Calculated properties

| crystal | space group | system | functional | remark | result |
|---|---|---|---|---|---|
| IrRhZnSn | F-43m | (110) surface, d_slab = 8.8 Å | r²SCAN+SOC | doubtful: it includes the strain energy of another functional's geometry | surface energy per unit area 1.29 J/m² |
| V3Mo | Cmcm | (010) surface, 4.2 Å film | EV93 | - | calculated VBM–CBM gap 0.00 eV |
| LaAu2ZnAl | I-4m2 | (100) surface, 6.3 Å film | r²SCAN+SOC | - | work function 3.82 eV |
| ZrNbGa | P4/nmm | (100) surface, d_slab = 3.8 Å | optB88-vdW | - | work function 4.03 eV |